Simulation summary

Q: What does LC-ωPBE-D3(BJ)/SMD//B3LYP-D4 with no outer waters give for the aqueous conversion of [Ni(C6H18N4)(H2O)2]²⁺ (octahedral, triplet, ligand bound by 4 amine N) to [Ni(C6H18N4)(H2O)]²⁺ (square pyramidal, triplet, ligand bound by 4 amine N) (balanced by liquid water; ligand, in any protonation state: triethylenetetramine) (remark: not checked against measurements)?
A: The standard Gibbs energy difference (products − reactants) at 25 °C is 2.4 kJ mol⁻¹.

Q: What does ωB97M-V/SMD//B3LYP-D4 with no outer waters give for the aqueous conversion of [Ce(HO2)(O2)(H2O)5]⁺ (roughly capped square antiprismatic, singlet, ligand bound by 3 O and 1 OH, protonated at coordinated O) to [Ce(HO2)(O2)(H2O)3]⁺ (capped trigonal prismatic, singlet, ligand bound by 3 O and 1 OH, protonated at coordinated O) (balanced by liquid water; ligand, in any protonation state: peroxide) (remark: not checked against measurements)?
A: The standard Gibbs energy difference (products − reactants) at 25 °C is 6.2 kJ mol⁻¹.

Task: estimate the LC-ωPBE-D3(BJ)/SMD//B3LYP-D4 with no outer waters result for the aqueous conversion of [Fe(C2H8N2)2(H2O)2]²⁺ (octahedral, quintet, ligand bound by 4 amine N) to [Fe(C2H8N2)2(H2O)2]²⁺ (octahedral, singlet, ligand bound by 4 amine N) (ligand, in any protonation state: ethylenediamine) (remark: not checked against measurements).
Answer: standard Gibbs energy difference (products − reactants) at 25 °C 67.7 kJ mol⁻¹

Task: estimate the ωB97M-V/SMD//B3LYP-D4 with 12 explicit outer waters and a learned potential's vibrations result for the aqueous conversion of [Hf(C7H4O3)(H2O)6]²⁺ (square antiprismatic, singlet, ligand bound by 1 carboxyl O and 1 phenolic O) to [Hf(C7H5O3)(OH)(H2O)5]²⁺ (dodecahedral, singlet, ligand bound by 2 carboxyl O, protonated at phenolic O) (balanced by liquid water; ligand, in any protonation state: salicylate) (remark: not checked against measurements; unsure by about 10 kJ/mol).
Answer: standard Gibbs energy difference (products − reactants) at 25 °C 55.0 kJ mol⁻¹

Task: estimate the ωB97M-V/SMD//B3LYP-D4 with 12 explicit outer waters and a learned potential's vibrations result for the aqueous conversion of [Zn(C2H2N3)(C2H3N3)(H2O)4]⁺ (octahedral, singlet, ligand bound by 2 ring N, protonated at ring N) to [Zn(C2H2N3)(C2H3N3)(H2O)3]⁺ (trigonal bipyramidal, singlet, ligand bound by 2 ring N, protonated at ring N) (balanced by liquid water; ligand, in any protonation state: 1,2,4-triazole) (remark: not checked against measurements; unsure by about 10 kJ/mol).
Answer: standard Gibbs energy difference (products − reactants) at 25 °C 20.0 kJ mol⁻¹

Q: What does ωB97M-V/SMD//B3LYP-D4 with 12 explicit outer waters and a learned potential's vibrations give for the aqueous conversion of [WO3(C6H5O)(OH)]²⁻ (trigonal bipyramidal, singlet, ligand bound by 1 phenolic O) to [WO2(C6H5O)(OH)3]²⁻ (octahedral, singlet, ligand bound by 1 phenolic O) (balanced by liquid water; ligand, in any protonation state: phenolate) (remark: not checked against measurements; unsure by about 10 kJ/mol)?
A: The standard Gibbs energy difference (products − reactants) at 25 °C is 4.0 kJ mol⁻¹.

Q: What does PBE0-D3(BJ)/SMD//B3LYP-D4 with no outer waters give for the aqueous conversion of [Bi(C2H5O7P2)(H2O)4] (roughly pentagonal bipyramidal, singlet, ligand bound by 1 alcohol O and 2 phosphoryl O, protonated at phosphoryl O ×2) to [Bi(C2H5O7P2)(H2O)5] (dodecahedral, singlet, ligand bound by 3 phosphoryl O, protonated at alcohol O and phosphoryl O) (balanced by liquid water; ligand, in any protonation state: 1-hydroxyethane-1,1-diphosphonate) (remark: not checked against measurements)?
A: The standard Gibbs energy difference (products − reactants) at 25 °C is 9.4 kJ mol⁻¹.

Task: estimate the r2SCAN-D4/SMD//B3LYP-D4 with no outer waters result for the aqueous conversion of [Mn(C10H12N2O8)(H2O)]²⁻ (pentagonal bipyramidal, sextet, ligand bound by 2 amine N and 4 carboxyl O) to [Mn(C10H12N2O8)(H2O)2]²⁻ (capped octahedral, sextet, ligand bound by 2 amine N and 3 carboxyl O) (balanced by liquid water; ligand, in any protonation state: ethylenediaminetetraacetate) (remark: not checked against measurements).
Answer: standard Gibbs energy difference (products − reactants) at 25 °C 22.5 kJ mol⁻¹